DFT results

hybrid DFT (HSE06) gives MgCd3S2Te2 in Cm a calculated smallest direct gap of 1.722 eV.

vdW-DF-cx gives SnPtS2Se2 in P-3m1 (+2% biaxial strain in the (0001) plane, other dimensions held) (remark: doubtful: the gap is so narrow that the bands may be crossed or inverted) a calculated smallest direct gap of 0.914 eV.